{"compound": "Mg₄SnAs₄", "space_group": "Pnma", "system": "compare: mixture", "method": "BEEF-vdW against the same mixture relaxed again", "E(compound) − E(competing-phase mixture) in BEEF-vdW [meV/atom]": 55}